DFT results

GdPt5Al2 [I4/mmm, No. 139] by PET-OMat-S (machine-learned potential) -> E_form -1.05 eV/atom
BaIr2BAs [I4mm, No. 107] by hybrid DFT (HSE06) -> E_form -0.70 eV/atom
Cu2InScSe3S [P1] by SevenNet-0 (machine-learned potential) -> E_form -0.73 eV/atom
TaNi [P4/nmm] by SCAN (remark: doubtful: it includes the strain energy of another functional's geometry) -> E_form -0.23 eV/atom